Calculated properties

LDA gives TlMnOSe in P4/nmm a calculated electronic band gap of 0.00 eV.